* Ra2AcBiO6 [R-3]: r2SCAN average Bader volume of Ra 28.0 Å3, average Bader volume of Bi 12.5 Å3, average Bader volume of Ac 20.5 Å3, average Bader volume of O 15.6 Å3
* CoV2Se4 [C2/m]: r2SCAN electron effective mass along b 1.4 m₀, m_e* (4° from [100]) 2.1 m₀, m_e* at 4° from the ab-plane normal 2.8 m₀
* Sr5Bi2 [C2/c, No. 15]: r2SCAN+rVV10 atomic volume 42.6 A^3/atom
* CrZrO4 [P1, No. 1]: r2SCAN+U bulk modulus 206 GPa
* Pt5CdSb [P4/mmm, No. 123]: r2SCAN ε_1 at 633 nm -12, imaginary part of the dielectric constant at a wavelength of 633 nm 31
* Pd6BiSb [Pmma, No. 51]: HSE06 calculated band gap 0.00 eV
* La6ScIn5 [P2/m, No. 10]: r2SCAN indium 5s occupation number per atom 1.2, barycentre of the filled part of the In 5s band referenced to the Fermi energy -5.32 eV, indium 5p occupation number per atom 2.0, barycentre of the filled part of the In 5p band referenced to the Fermi energy -1.45 eV
* Ta12Cr [R-3m]: r2SCAN ħω_p (intraband, unscreened) 2.44 eV, minimum unscreened plasma energy over polarizations 2.17 eV, lowest plasmon excitation energy 21.50 eV, plasmonic quality factor −ε_1/ε_2 at 633 nm 0.09, solar energy absorption of an opaque layer 39 %, light transmittance τ_v of a 10 nm layer 15 %